When the zirconium–carbon complex (ZrAl–CN) in 2H-aluminium nitride (charge +1, spin 1/2, about C3v symmetry, nucleus: Al with 4 N at 1.89 to 1.90 Å, 2.87 Å from the atom with the most spin) is calculated with r²SCAN on HSE06 geometries, the quadrupole coupling constant CQ(²⁷Al) is 1.79 MHz and the net spin within the atom's Voronoi cell is -0.002 electrons.

When substitutional vanadium on the aluminum site in α-aluminum(III) oxide (R-3c, rhombohedral) (charge +1, spin 1/2, about C1 symmetry, nucleus: Al with 6 O at 1.83 to 2.00 Å, 2.83 Å from the atom with the most spin) is calculated with HSE06 (remark: the sign means little, as η is near 1), the quadrupole coupling constant CQ(²⁷Al) is -2.06 MHz and the electric field gradient asymmetry parameter is 0.98.